DFT results

formula  space group  system  theory  result
LaPd4B  P6/mmm  neutral Pd vacancy (6-fold site), 36-atom cell, from the pure elements  r2SCAN  formation energy 1.55 eV
Hg2Zn3STe4  Cm  -  Stillinger-Weber (force field)  volume 28.6 Å³ per atom
Na₂AgCl₃(100)  No. 139  7.8 Å slab  HSE06  theoretical band gap 3.86 eV
V₂Co₂PtNi₃  No. 107  -  HSE06  net magnetic moment 0.61 μB per atom